Calculated properties

r2SCAN+rVV10 predicts that PbGa2Br2Cl2 in C2/m has a main component Vzz of the EFG tensor at Br of 10.8 ×10²¹ V/m², a Br quadrupolar asymmetry parameter ηQ of 0.35, a magnitude of e²qQ/h at the Br site of 80.4 MHz, a frequency of the uppermost Br NQR line of 41.0 MHz, a main component Vzz of the EFG tensor at Cl of -5.35 ×10²¹ V/m² and a Cl quadrupolar asymmetry parameter ηQ of 0.28.

r2SCAN+U gives Cs2KNpF6 in R-3m a main component Vzz of the EFG tensor at Cs of -0.29 ×10²¹ V/m², a Cs quadrupolar asymmetry parameter ηQ of 0.00, a magnitude of e²qQ/h at the Cs site of 0.024 MHz, a frequency of the uppermost Cs NQR line of 0.005 MHz, a main component Vzz of the EFG tensor at K of 0.39 ×10²¹ V/m² and a K quadrupolar asymmetry parameter ηQ of 0.00.

r2SCAN gives VIr4Ga3 in I4/mmm a main component Vzz of the EFG tensor at V of -0.78 ×10²¹ V/m², a V quadrupolar asymmetry parameter ηQ of 0.00, a magnitude of e²qQ/h at the V site of 0.981 MHz and a frequency of the uppermost V NQR line of 0.210 MHz.

r2SCAN+rVV10 gives Nb3SIBr3Cl3 in P3m1 a main component Vzz of the EFG tensor at Br of 17.7 ×10²¹ V/m², a Br quadrupolar asymmetry parameter ηQ of 0.93, a magnitude of e²qQ/h at the Br site of 132 MHz, a frequency of the uppermost Br NQR line of 75.0 MHz, a main component Vzz of the EFG tensor at Cl of -5.66 ×10²¹ V/m² and a Cl quadrupolar asymmetry parameter ηQ of 0.24.

r2SCAN gives MgRh2Si in P4/mmm a main component Vzz of the EFG tensor at Mg of 0.53 ×10²¹ V/m², a Mg quadrupolar asymmetry parameter ηQ of 0.00, a magnitude of e²qQ/h at the Mg site of 2.54 MHz, a frequency of the uppermost Mg NQR line of 0.761 MHz, a main component Vzz of the EFG tensor at Rh of 0.45 ×10²¹ V/m² and a Rh quadrupolar asymmetry parameter ηQ of 0.00.

r2SCAN+rVV10 predicts that BaBi2O4 in R-3m has a main component Vzz of the EFG tensor at Ba of 4.38 ×10²¹ V/m², a Ba quadrupolar asymmetry parameter ηQ of 0.00, a magnitude of e²qQ/h at the Ba site of 25.0 MHz, a frequency of the uppermost Ba NQR line of 12.5 MHz, a main component Vzz of the EFG tensor at Bi of -77.9 ×10²¹ V/m² and a Bi quadrupolar asymmetry parameter ηQ of 0.00.

r2SCAN predicts that Sr2SeF2 in I4/mmm has a main component Vzz of the EFG tensor at F of 1.20 ×10²¹ V/m² and a F quadrupolar asymmetry parameter ηQ of 0.00.

r2SCAN predicts that Ag5SeF2 in Cm has a main component Vzz of the EFG tensor at Se of 11.2 ×10²¹ V/m², a Se quadrupolar asymmetry parameter ηQ of 0.21, a main component Vzz of the EFG tensor at F of 3.65 ×10²¹ V/m² and a F quadrupolar asymmetry parameter ηQ of 0.65.

r2SCAN+U gives K5FeO4 in Pbca a main component Vzz of the EFG tensor at Fe of -0.76 ×10²¹ V/m² and a Fe quadrupolar asymmetry parameter ηQ of 0.27.

r2SCAN predicts that RbCd3V3O11 in P21/c has a main component Vzz of the EFG tensor at Rb of -1.99 ×10²¹ V/m², a Rb quadrupolar asymmetry parameter ηQ of 0.30, a magnitude of e²qQ/h at the Rb site of 6.42 MHz and a frequency of the uppermost Rb NQR line of 3.26 MHz.

r2SCAN+rVV10 gives BiScS2 in C2/c a main component Vzz of the EFG tensor at Bi of 77.9 ×10²¹ V/m², a Bi quadrupolar asymmetry parameter ηQ of 0.03, a magnitude of e²qQ/h at the Bi site of 795 MHz, a frequency of the uppermost Bi NQR line of 132 MHz, a main component Vzz of the EFG tensor at Sc of -0.73 ×10²¹ V/m² and a Sc quadrupolar asymmetry parameter ηQ of 0.45.

r2SCAN+rVV10 gives Rb4Ag2BiAs in Amm2 a main component Vzz of the EFG tensor at As of -6.49 ×10²¹ V/m², an As quadrupolar asymmetry parameter ηQ of 0.95, a magnitude of e²qQ/h at the As site of 48.8 MHz and a frequency of the uppermost As NQR line of 27.8 MHz.

r2SCAN gives TaNbCu2Al2 in Amm2 a main component Vzz of the EFG tensor at Ta of -6.48 ×10²¹ V/m², a Ta quadrupolar asymmetry parameter ηQ of 0.34, a magnitude of e²qQ/h at the Ta site of 496 MHz, a frequency of the uppermost Ta NQR line of 105 MHz, a main component Vzz of the EFG tensor at Nb of -1.61 ×10²¹ V/m² and a Nb quadrupolar asymmetry parameter ηQ of 0.35.

r2SCAN gives V2Ni3B2 in Cmmm a main component Vzz of the EFG tensor at V of 1.04 ×10²¹ V/m², a V quadrupolar asymmetry parameter ηQ of 0.16, a magnitude of e²qQ/h at the V site of 1.30 MHz, a frequency of the uppermost V NQR line of 0.278 MHz, a main component Vzz of the EFG tensor at B of 0.07 ×10²¹ V/m² and a B quadrupolar asymmetry parameter ηQ of 0.73.

r2SCAN gives LaCuAsP in Imm2 a main component Vzz of the EFG tensor at P of 10.1 ×10²¹ V/m² and a P quadrupolar asymmetry parameter ηQ of 0.59.

r2SCAN+rVV10 gives Ba3Mg2Sb4 in C2/m a main component Vzz of the EFG tensor at Mg of 0.50 ×10²¹ V/m², a Mg quadrupolar asymmetry parameter ηQ of 0.87, a magnitude of e²qQ/h at the Mg site of 2.41 MHz and a frequency of the uppermost Mg NQR line of 0.653 MHz.